Calculated properties

When GaSi3P (Pmn21) is calculated with r2SCAN, the signed distance to the hull of all other phases (positive above) is 15 meV per atom and the E_coh is 4.24 eV/atom.